crystal	space group	system	functional	remark	ΔHf [eV/atom]	observed
hexagonal Sc2AlAs3	P-6m2	-	GGA-PBEsol	-	-0.9	-
hexagonal tungsten mononitride (WN)	P6_3mc	-	PET-OMat-S (machine-learned potential)	-	-0.3	WN (δ, WC-type, P-6m2): formation enthalpy = -0.127 eV/atom (298 K)
α′-CoFe	-	-	GGA-PBEsol	-	0.0	-
rhombohedral Sr3CaPtO6	R-3c	-	MACE-MPA-0 (machine-learned potential)	-	-2.5	-
ZrHfGe2	Immm	-	GGA-PBEsol	doubtful: it includes the strain energy of another functional's geometry	-0.6	-
BaNi2AsSb	I4mm	-	MACE-MPA-0 (machine-learned potential)	-	-0.6	-
trigonal HfNbTiN3	P3m1	-	GGA-PBE	doubtful: it includes the strain energy of another functional's geometry	-1.4	-
Zr2S2SeTe	-	isolated sheet	RPBE	doubtful: it includes the strain energy of another functional's geometry	-1.2	-